{"formula": "matlockite-type SrFBr(100) surface", "case": "10.4 Å slab", "xc": "DFT (PBE)", "ionization energy [eV]": 5.9}
{"formula": "Ba3GaN3(0001) surface", "sg": "P63/m, #176", "case": "11.4 Å slab", "xc": "vdW-DF-C09", "ionization energy [eV]": 2.3}
{"formula": "BeTiCTe(11-20) surface", "sg": "R3m, #160", "case": "5.0 Å slab", "xc": "DFT (PBEsol)", "remark": "doubtful: the cells may differ in a second way, such as a distortion that only some of them made, so their differences needn't come from the stated change", "ionization energy [eV]": 4.3}
{"formula": "Zn4SSeTe2(11-20) surface", "sg": "P3m1, #156", "case": "8.2 Å slab", "xc": "DFT (PBEsol)", "ionization energy [eV]": 5.5}